{"compound": "NZr₄", "space_group": "Cmce", "method": "r2SCAN", "calculated band gap E_g [eV]": 0.00}